Ge$_{3}$P$_{4}$ [Fd-3m, no. 227] was studied in r2SCAN meta-GGA, where its DOS near E$_{F}$ (about ±0.4 eV) equals 0.459 states/eV per atom.

Within r2SCAN meta-GGA, BaAgGa$_{3}$ [Fmm2, no. 42] is found to have a DOS near E$_{F}$ (about ±0.4 eV) of 0.406 states/eV per atom.

Mo$_{2}$WRu$_{3}$Ni$_{6}$ [C2/m, no. 12] (-3.6% biaxial strain in the (001) plane, other dimensions held) was studied in DFT (PBEsol), where its DOS near E$_{F}$ (about ±0.4 eV) equals 0.810 states/eV per atom, its ΔE vs. the undeformed cell equals 76.30 meV atom⁻¹ and its direction-averaged in-plane stress σ$_{ip}$ (positive for tension) equals -30.41 GPa.

D022 NbAl3 [I4/mmm] was studied in BLYP, where its DOS near E$_{F}$ (about ±0.4 eV) equals 0.176 states/eV per atom.